## LuInN₂ (I4₁/amd)
DFT-LDA results
remark: doubtful
hole effective mass (harmonic mean over directions): 0.753 m_0